When NiBa2Ge (Cm) is calculated with r²SCAN, the atomic volume is 36.2 Å3/atom. When Cd3HgS2Se2 (Pmm2) is calculated with HSE06, the atomic volume is 27.3 Å3/atom.